Calculated properties

Task: estimate the r2SCAN+rVV10 result for a substrate-free HfO2 film with a thickness of 8 cation layers, cut parallel to the (101) plane of the polar Pca21 crystal (polarization along c, HF adsorbed on both sides, 3 per side per 36 Å² surface cell) (remark: not checked against measurements; it may have no barrier to the lower form; only metastable).
Answer: mean bond length of H2O bound to 1 cation (at the polarization's negative face) 2.25 Å and mean Bader charge of H2O bound to 1 cation (at the polarization's negative face) 0.06 e